- HfTa2S5Se (space group P3m1): r²SCAN+D3(BJ) cell volume per atom 20.7 A^3/atom
- Ga4NP2Sb (space group Pmm2): PET-OMat-S (machine-learned potential) Debye temperature derived from elastic moduli 337.7 K
- Mn8SeTe7 (space group P3m1): r2SCAN (remark: not the ground state) ΔHf -0.59 eV atom⁻¹
- La4SnSe2S (space group I4/mmm): PET-OMat-S (machine-learned potential) cell volume per atom 29.6 A^3/atom